First-principles data

CdSc₂S₄ (Fd3̄m)
functional: full matrix elements in PBEsol, on HSE06's bands
electron mobility from full matrix elements: 180 cm²/(V s)

chalcopyrite NaPN2 (I-42d)
functional: full matrix elements in PBEsol, on HSE06's bands
electron mobility from full matrix elements: 46 cm²/(V s)